## reaction SiH2(CO)(g) → SiH(CO)(g) + H(g)
CCSD(T)//ωB97X-D3(BJ) results
remark: not checked against measurements
0 K bond dissociation energy: 3.01 eV

## coherent epitaxial W film on Zn(0001), 3 monolayers
r²SCAN+rVV10 results
work function: 5.70 eV
d_min between first-ML atoms and substrate Zn: 2.81 Å
net Bader charge per atom of the first layer: 0.03 e
surface-layer spin moment per atom, magnitude, from Hirshfeld analysis: 0.00 μB
d-band centre of the outermost atomic layer, referenced to the Fermi energy: 0.03 eV

## O-site N dopant in amorphous InGaZnO (In/Ga/Zn = 3/1/2), at an O site originally bonded to Zn at 1.93 Å, Zn at 1.94 Å, In at 2.05 Å, Fermi level at the conduction band minimum, against ½N2 and ½O2
DD-PBE0 results
remark: a learned potential made the glass; not checked against measurements, and a related check on crystals missed; a single hole may be bound too weakly; one site in one model
charged-state formation energy (q = 0): 4.61 eV

## normal As-As bond close to the interface between Al2O3 and the As-terminated In0.5Ga0.5As(001) surface, 1.2 Å into the In0.5Ga0.5As from interface 1, the upper As-terminated (001) face of In0.5Ga0.5As against Al2O3, total charge 0, reaction: among the atoms of As-As + HF, a step that breaks As-As, Al-O and F-H and forms As-As, As-H, Al-F and Al-F
r²SCAN + transition-state theory with a kT/h prefactor results
remark: one path at one site in one model; a more direct path may be much lower; an end point may not be fully relaxed; not checked against measurements
log10(k_rev/s⁻¹) with zero-point energy correction at 125 °C: -10.6
log10(k_rev/s⁻¹) with zero-point energy correction at 400 °C: -0.8

## diamond cubic Si (Fd-3m), interstitial C next to interstitial H, charge 0, C1 symmetry, local vibrational mode: the 5th highest of 7
r2SCAN results
¹²C→¹³C isotope shift of the harmonic frequency for the defect's C atom: -19.6 cm-1

## Hf(MeCp)2Me(OMe) adsorbed on hydroxylated monoclinic ZrO2(-111), with 4.5 bridging OH per nm², coverage 0.75 per nm², intact
r²SCAN+rVV10 results
remark: not checked against measurements
energy of adsorption, negative when adsorption is favorable: -1.63 eV

## Cu2O(100) with 5.6 bridging OH per 100 Å² (model for the native oxide on copper), reaction Ru(tmm)(CO)3 → Ru(tmm)(CO)2* + CO (Ru(tmm)(CO)3 = tricarbonyl(trimethylenemethane)ruthenium) at a full inhibitor layer of aniline (bound by aniline + OH* → C6H6N* + H2O; 4.2 per nm²), 1.43 nm² cell, gas at 10 Pa
transition-state theory on r²SCAN+rVV10 results
remark: not checked against measurements; from a constrained structure, not a true saddle; with estimated vibrations
log10 of the prefactor of the reaction from the adsorbed state in s⁻¹ at 250 °C: 12.4
decadic logarithm of the rate coefficient in s⁻¹ for reaction out of the adsorbed state at 250 °C: -27.8

## a-InGaZnO4 (cooling rate 270 K/ps), Ga atom (bonded to 4 O; 2.95 Å from the defect) at interstitial H (charge -1; as a hydroxyl; nearest metals Zn at 2.5 Å, In at 2.7 Å, Ga at 2.9 Å, In at 3.0 Å and In at 3.0 Å)
r2SCAN results
remark: not checked against measurements; a learned potential made the glass; it may ionize in a larger cell; metals trap two of the electrons, and in HSE06 such forms are almost never as stable as charge +1; without the cell's charged background, about 0.2 eV higher per unit of positive charge; with the core hole its sign may differ
Ga 1s binding energy shift without final-state effects, relative to the Ga average in the defect-free film: -0.18 eV
initial-state ΔBE(Ga 1s) vs. the same atom without the defect: -0.15 eV

## α-CaF2, vacancy–O defect pair (V_F–O_F), charge 0, C2v symmetry, local vibrational mode: the highest of 3
RPBE at r²SCAN's lattice results
mode frequency (harmonic): 514 cm-1

## gaseous SnBr3, name: tin tribromide
ωB97M-V//ωB97X-D3(BJ) results
Br 4p contribution to the hole orbital after ionisation without geometry relaxation: 49 %
Sn 5s contribution to the hole orbital after ionisation without geometry relaxation: 25 %
Sn 5p contribution to the hole orbital after ionisation without geometry relaxation: 24 %
root-mean-square radius of the orbital emptied on vertical ionisation: 2.3 Å

## gaseous Au(PH3)⁺, singlet, cation of: (phosphine)gold
ωB97X-D3(BJ) results
R_Au–P: 2.242 Å

## amorphous SiO2 with 4.1 OH per nm², etch step (*O)2SiF(OH) + HF(g) → (*O)SiF2(OH) + *OH (HF breaking the Si-O back bond), at a site where one Si atom starts bonded to F at 1.59, O at 1.59, O at 1.61, O at 1.63 Å, 1.45 nm² cell
RPBE//r²SCAN+rVV10 results
remark: not checked against measurements; one patch of a glass that a learned potential made; one site of one small amorphous model; the reference surface relaxed to a lower form; the surface is metastable, as it has a lower form
E_ads before reaction (negative = bound): -0.29 eV
energy of the product relative to the separated reactants: 0.02 eV
best-site reaction energy, ΔEr, with the separated reactants as the zero of energy: -0.55 eV

## the reaction CH2NC(CH3)NC* → CHNC(CH3)NC* + H* on Ru(10-15)
harmonic transition-state theory on RPBE//rev-vdW-DF2 results
log10 kf(200 °C) in s⁻¹: 9.5
log10 kf(300 °C) in s⁻¹: 10.2
log10 kf(400 °C) in s⁻¹: 10.7
log10 of the reverse rate coefficient in s⁻¹ per surface site at 300 °C, for unit coverages of the reacting species: 9.7

## bare C54-phase TiSi2(001), surface Si atom (bonded to Si and 4 Ti, and to Al of the adsorbate; 0.2 Å below the adsorbate-free surface's top heavy atom) beside reacted AlMe2Cl (inserted into a surface bond), coverage 0.64 per nm²
r²SCAN on r²SCAN+rVV10 geometries results
remark: the thin slab distorts; the surface is metastable, as it has a lower form; other products may be lower
Bader atomic charge q(Si) in the electronic ground state: -0.92 e
final-state Bader charge of Si, including the core-hole charge: -1.42 e

## gas-phase ion-pair formation e⁻ + MeCN → CN⁻ + CH3⁺ + e⁻, parent molecule: acetonitrile
r²SCAN-D4//ωB97X-D3(BJ) results
remark: not checked against measurements
thermodynamic threshold (T = 0 K): 11.45 eV

## the aqueous oxidation of the Si-Si bond of Si(SiH3)2F-SiH3 (a cluster model of silicon) by H2O2, 3 further explicit waters, etchant at 1 mol/L, multistep oxidation
ωB97M-V/SMD//B3LYP-D4 results
remark: this method missed its lab check; in ωB97M-V/SMD it lies below a neighboring minimum, so is no barrier from that side
ΔG at 25 °C from the separated reactants to the first transition state (Si–O bond formation with hydrogen transfer): 41.6 kJ mol⁻¹

## gas-phase atomization of CrO to Cr + O
B2GP-PLYP-D3(BJ)//ωB97X-D3(BJ) results
remark: not checked against measurements; spin-contaminated
0 K bond dissociation energy: 3.96 eV

## Al/Sb co-substituted rutile TiO2 (4 Al and 4 Sb per 8 f.u., each replacing one Ti), lowest arrangement found, stress-free, space group P-421m, the ideal rutile cell's axes a ≤ b
LDA results
remark: the same calculation in r2SCAN+rVV10 missed its lab check; undoped rutile TiO2 comes out much too soft
soft-mode frequency along the a axis: 203 cm-1
frequency of the soft mode polarized along b: 203 cm-1
c-axis soft-mode frequency: 523 cm-1
ratio of the soft-mode dielectric strength to the ionic permittivity along a: 0.11
soft-mode fraction of the ionic dielectric tensor component ε_ion,bb: 0.11
relative contribution of the soft mode to the lattice dielectric constant along c: 0.88

## ZnTe (F-43m, #216), S on Te's site at the intrinsic stacking fault on (111), charge 0
r2SCAN results
remark: not checked against measurements
segregation energy at the site closest to the fault plane (negative = bound): 0.017 eV
segregation energy at the lowest-energy site near the fault (negative = bound): 0.006 eV
Δγ per 1% of sites (dilute random solution estimate): -0.1 mJ/m²

## freestanding HfO2 membrane with (011) faces and 8 cation layers, derived from the polar oIII polymorph (Pca2_1), polar axis c, with 2 × (O replaced by 2 F) on each face per 37 Å² cell
r²SCAN+rVV10 results
remark: not checked against measurements
polar displacement at the film centre normalised to bulk, projected on the bulk polarisation direction: 66 %
magnitude of the cation off-centring relative to the anions, parallel to the surface, at the centre of the film: 0.198 Å
polar shift of the cation sublattice against the anion sublattice at the slab center, toward the positive face: 0.072 Å

## isolated Li⁰–Co⁰ atom pair, lowest electronic state found, relative to the separate atoms
scalar-relativistic MP2 results
remark: not checked against measurements
E_int at R = 1.4 Å: 2.036 eV
E_int at R = 1.5 Å: 1.060 eV
E_int at R = 1.6 Å: 0.319 eV
E_int at R = 1.8 Å: -0.654 eV
E_int at R = 2 Å: -1.142 eV

## HfRhSn (P-62m), r2SCAN structure
r2SCAN results
vF (Fermi-surface average): 4.96 ×10⁵ m/s

## Al2O3/Si(001) interface, O atom (bonded to 1 Si at 1.68 Å and 2 Al at 1.91 to 1.99 Å; 1.8 Å from the defect's centre; 1.2 Å into the amorphous Al2O3 from the interface) at an O vacancy (charge 0; 0.2 Å into the amorphous Al2O3 from the interface) in a stack
r²SCAN ΔSCF on HSE06 geometries results
remark: atoms' shifts narrowly missed their lab check; one small model of the interface; includes a wider rearrangement of the stack
O 1s binding energy shift relative to the average inside the defect-free amorphous Al2O3: -0.26 eV

## wurtzite ZnO (P63mc), Ag on Zn's site next to a vacancy of O, charge +1, atom: O with 3 Zn at 1.93 to 1.94 Å and 1 Ag at 2.28 Å, 2.3 Å from the defect
r2SCAN results
ground-state q_Bader(O): -1.23 e
change in O Bader charge relative to the perfect crystal: 0.04 e